DFT results

Formula; Symmetry; Theory; Bulk elastic modulus [GPa]
CoAg; P63/mmc; PET-OMat-S (machine-learned potential); 127
InGaAl4B2P8; Pm; PET-OMat-S (machine-learned potential); 89